Calculations on C-site Au (Au_C) in 3C-silicon carbide (F-43m, cubic) with DD-RSH-CAM (remark: spin-orbit coupling matters here, and is left out; less sure for a partly filled d or f shell) yield a transition level above valence band (+3/+2) of 1.42 eV, a transition level below conduction band (+3/+2) of 1.02 eV, a transition level above valence band (+2/+1) of 1.79 eV and a transition level below conduction band (+2/+1) of 0.65 eV. Calculations on Hf-site Ni (Ni_Hf) in baddeleyite-type hafnium dioxide (net magnetization 1 μB (q = -1), 2 μB (q = -2)) with DD-r²SCAN (remark: the spin is unsure) yield a transition level above valence band (-1/-2) of 1.63 eV and a transition level below conduction band (-1/-2) of 4.95 eV.